According to ωB97M-V//ωB97X-D3(BJ), dissociative electron attachment to gas-phase NbCl5(py) yielding Cl⁻ and NbCl4(py) (py: pyridine) (remark: not checked against measurements) has a thermochemical onset at 0 K of -0.80 eV.

At the PBE0-D3(BJ)//ωB97X-D3(BJ) level, the gas-phase dissociative electron attachment e⁻ + TeH(NEt2) → TeH + NEt2⁻ (remark: not checked against measurements) shows a thermochemical onset at 0 K of 0.98 eV.

According to ωB97M-V//ωB97X-D3(BJ), the gas-phase dissociative electron attachment e⁻ + BH(iPr)2 → BH(iPr) + iPr⁻ (remark: not checked against measurements) has a thermochemical onset at 0 K of 4.48 eV.

According to CCSD(T)//ωB97X-D3(BJ), gas-phase negative ion formation via e⁻ + NbF3Cl2 → NbF3Cl + Cl⁻ (remark: not checked against measurements) has a thermochemical onset at 0 K of -0.07 eV.

According to PBE0-D3(BJ)//ωB97X-D3(BJ), dissociative electron capture by YCl2(NiPr2) in the gas phase giving YCl2 + NiPr2⁻ (remark: not checked against measurements) has a thermochemical onset at 0 K of 3.17 eV.

At the ωB97M-V//ωB97X-D3(BJ) level, the gas-phase dissociative ionization e⁻ + TeCl(OtBu) → Te(OtBu) + Cl⁺ + 2 e⁻ (remark: not checked against measurements) shows a thermochemical onset at 0 K of 15.72 eV.

According to CCSD(T)//ωB97X-D3(BJ), the gas-phase dissociative ionization e⁻ + 4-MeOC6H4NH2 → C7H7O⁺ (SMILES COc1cc[c]cc1) + NH2 + 2 e⁻ (parent molecule: 4-methoxyaniline) (remark: a ground state's spin is unsure) has a thermochemical onset at 0 K of 12.58 eV.

According to CCSD(T)//ωB97X-D3(BJ), the gas-phase ion-pair formation e⁻ + SnH3(NHtBu) → SnH3⁻ + NHtBu⁺ (rearranged) + e⁻ (remark: not checked against measurements) has a thermochemical onset at 0 K of 6.11 eV.

According to B2GP-PLYP-D3(BJ)//ωB97X-D3(BJ), the gas-phase ion-pair formation e⁻ + Sc(OH)(OEt)2 → Sc(OH)(OEt)⁺ + OEt⁻ + e⁻ (remark: not checked against measurements) has a thermochemical onset at 0 K of 9.13 eV.

At the CCSD(T)//ωB97X-D3(BJ) level, the gas-phase ion-pair formation e⁻ + GeCl3(NMe2) → GeCl2(NMe2)⁺ + Cl⁻ + e⁻ (remark: not checked against measurements) shows a thermochemical onset at 0 K of 7.59 eV.

According to r2SCAN-D4//ωB97X-D3(BJ), the gas-phase dissociative ionization e⁻ + LaH(iPr)2 → La(iPr)2 + H⁺ + 2 e⁻ (remark: not checked against measurements) has a thermochemical onset at 0 K of 16.48 eV.

At the PBE0-D3(BJ)//ωB97X-D3(BJ) level, the gas-phase ion-pair formation e⁻ + VCl3(OSiMe3) → VCl2(OSiMe3)⁺ + Cl⁻ + e⁻ (remark: not checked against measurements) shows a thermochemical onset at 0 K of 7.80 eV.

According to CCSD(T)//ωB97X-D3(BJ), the gas-phase dissociative electron attachment e⁻ + SiMe3(tBu) → SiMe3⁻ + tBu (remark: not checked against measurements) has a thermochemical onset at 0 K of 2.68 eV.

At the CCSD(T)//ωB97X-D3(BJ) level, the gas-phase dissociative ionization e⁻ + Y(NMe2)2(OH) → Y(NMe2)(OH)⁺ + NMe2 + 2 e⁻ (remark: not checked against measurements) shows a thermochemical onset at 0 K of 8.97 eV.

At the B2GP-PLYP-D3(BJ)//ωB97X-D3(BJ) level, the gas-phase dissociative electron attachment e⁻ + MnCp(C2H4)(CO)2 → Mn(C2H4)(CO)2⁻ + Cp (remark: not checked against measurements; the double hybrid and the other functionals disagree) shows a thermochemical onset at 0 K of 4.45 eV.

At the CCSD(T)//ωB97X-D3(BJ) level, the gas-phase ion-pair formation e⁻ + Te(NEt2)(OH) → Te(OH)⁻ + NEt2⁺ (rearranged) + e⁻ (remark: not checked against measurements) shows a thermochemical onset at 0 K of 5.35 eV.